When SiC (Amm2) (+1% biaxial strain in the (001) plane) is calculated with non-SCC DFTB (tight binding), the energy difference ΔE with respect to the unstrained lattice is 2.766 meV/atom and the mean biaxial stress (tension positive) is 3.837 GPa.
When ordered Cd$_{0.5}$Hg$_{0.5}$S$_{0.5}$Se$_{0.5}$ (R3m) (ε = +2.4% along [0001], all other strain components zero) is calculated with DFT-LDA, the energy difference ΔE with respect to the unstrained lattice is 4.299 meV/atom and the uniaxial normal stress (compression negative) is 2.181 GPa.
When W$_2$MoSi$_6$ (C222) ((100) biaxial strain, ε = -0.8%) is calculated with GGA-PBEsol, the energy difference ΔE with respect to the unstrained lattice is 2.969 meV/atom and the mean biaxial stress (tension positive) is -4.434 GPa.
When Sc3Ga2N5 (I4/mmm) (+2.4% biaxial strain in the (001) plane, other dimensions held) is calculated with GGA-PBE (remark: doubtful), the energy difference ΔE with respect to the unstrained lattice is 16.04 meV/atom.
When BiNbTe4 (Imma) (+1% biaxial strain in the (010) plane, other dimensions held) is calculated with optB88-vdW, the energy difference ΔE with respect to the unstrained lattice is 1.354 meV/atom and the mean biaxial stress (tension positive) is 0.602 GPa.
When wurtzite magnesium oxide (P6$_3$mc) (-0.8% axial strain in the [1-100] direction) is calculated with GGA-PBEsol, the energy difference ΔE with respect to the unstrained lattice is 0.264 meV/atom and the uniaxial normal stress (compression negative) is -0.849 GPa.
We ran PET-MAD-S 1.6 (machine-learned potential) on AlN (aluminum nitride) (P6$_3$/mmc) (-0.75% axial strain in the [11-20] direction) and found that its energy difference ΔE with respect to the unstrained lattice is 0.777 meV/atom and its uniaxial normal stress (compression negative) is -4.083 GPa.
We ran GGA-PBEsol on Sc$_2$AlN$_3$ (C2/c) ((100) biaxial strain, ε = +1%) and found that its energy difference ΔE with respect to the unstrained lattice is 2.975 meV/atom and its mean biaxial stress (tension positive) is 5.060 GPa.
When ordered InTe$_{0.125}$S$_{0.125}$Se$_{0.75}$ (Cm) ((100) biaxial strain, ε = -0.8%) is calculated with PET-MAD-S 1.6+D3(BJ) (machine-learned potential), the energy difference ΔE with respect to the unstrained lattice is 0.934 meV/atom and the mean biaxial stress (tension positive) is -0.666 GPa.
We ran CHGNet 0.3.0+D3(BJ) (machine-learned potential) on AlBN2 (Pmc21) (+3% uniaxial strain along [100]) and found that its energy difference ΔE with respect to the unstrained lattice is 6.535 meV/atom and its uniaxial normal stress (compression negative) is 7.918 GPa.
We ran PET-OMat-S (machine-learned potential) on NbW2MoSi8 (Cmmm) (-1.5% biaxial strain in the (100) plane) and found that its energy difference ΔE with respect to the unstrained lattice is 10.30 meV/atom and its mean biaxial stress (tension positive) is -8.272 GPa.
We ran GGA-PBEsol on NaFeN (P6$_3$mc) ((10-10) biaxial strain, ε = +1%) and found that its energy difference ΔE with respect to the unstrained lattice is 1.331 meV/atom and its mean biaxial stress (tension positive) is 1.679 GPa.